Calculated properties

DFT (r2SCAN) gives substitutional Cu on the Ga site at the Ga core of a Lomer dislocation in GaAs (gallium arsenide) [F$\bar{4}$3m, no. 216] (Burgers vector 1/2⟨110⟩, line along ⟨110⟩, glide plane (001), core structure: 5/7 ring, one defect per 16.0 Å of line) (remark: not checked against measurements; includes the potential of a charged line, which depends on the cell; the crystal between the cell's cores is strongly sheared) an ε(0/-1) − E$_{VBM}$,bulk at the core of 0.34 eV. DFT (r2SCAN) gives the C vacancy at the C-core 90° Shockley partial in SiC [F$\bar{4}$3m, no. 216] (Burgers vector 1/6⟨112⟩, line along ⟨110⟩, glide plane (111), core structure: glide set, with the double-period reconstruction, one defect per 12.3 Å of line) (remark: not checked against measurements) a bulk defect level (+2/+1) above E$_v$ of 1.31 eV and a bulk defect level (+1/0) above E$_v$ of 1.53 eV.